HoMg(100) [Pm-3m] deposited on Y3Al5O12(100) [Ia-3d] | r2SCAN+rVV10 with HSE06 band edges (remark: this method failed a lab check: a barrier's change between two metals on one substrate; 4f levels left out) | φBn: 1.03 eV | φBp: 5.22 eV
a-Al2O3/Sc3Mg interface | r2SCAN (remark: a learned potential made the glass; this method failed a lab check: effective work function on HfO₂) | effective metal work function: 3.40 eV
Ca-Au-Pb compound Ca2Au2Pb (No. 127) | r2SCAN | total magnetic moment per atom: 0.00 μB/atom
SrTe(100) [Fm-3m] covered by InSb(110) [F-43m], fit 2 | r2SCAN+rVV10 | interfacial work of separation: 0.267 J m-2 | shortest interatomic distance across the interface: 3.57 Å | interface dipole (ID): 0.355 eV